bond scission of adsorbed CH3CH(CH3)OH that gives CH3CH(CH2)OH* and H* on platinum (111) by optB88-vdW//rev-vdW-DF2 (remark: not checked against measurements) → reaction energy at infinite separation of the adsorbed species 0.01 eV
Si(111), with one H on each top Si atom, etch step (*Si)3SiF + F(g) → (*Si)2SiF2 + *Si• (F• breaking the Si-Si back bond), 1.15 nm² cell by HSE06-D3(BJ)//r2SCAN+rVV10 (remark: this method missed its lab check on barriers; a barrierless path may exist; its electronic state is in doubt; semilocal DFT tends to lower or remove radicals' barriers; the etchant has already bound at the start; the saddle covers only part of the step; the saddle may be that of another motion) → backward reaction barrier 1.10 eV
oxygen interstitial (O_i) in amorphous In2O3, at a site where it rests at charge 0 as a peroxide ion, with O bonded to In at 2.21 Å, In at 2.42 Å, and O bonded to In at 2.25 Å, In at 2.32 Å, In at 2.56 Å by r²SCAN (remark: a learned potential made the glass; not checked against measurements, and a related check on crystals missed; one site in one model) → (0/2-) CTL above the VBM 0.19 eV
hydroxylated α-Al2O3(0001), with 15.3 bridging OH per nm², reaction O-H* + O-HfCl3* → (O)2HfCl2* + HCl (later ligand exchange; following O-H* + HfCl4 → O-HfCl3* + HCl; the grafted Hf is bonded to one O and two OH of the surface), 1.37 nm² cell by RPBE//r2SCAN+rVV10 (remark: not checked against measurements) → best-site reaction energy, products separated 1.01 eV